Calculated properties

Q: What does DFT-HSE06 give for Ca2PbTe3 (Immm)?
A: The calculated smallest valence-to-conduction band separation at the same k-point is 2.19 eV.

Q: What does DFT-HSE06 give for SrCuRuO5 (C2/c)?
A: The calculated smallest valence-to-conduction band separation at the same k-point is 1.97 eV.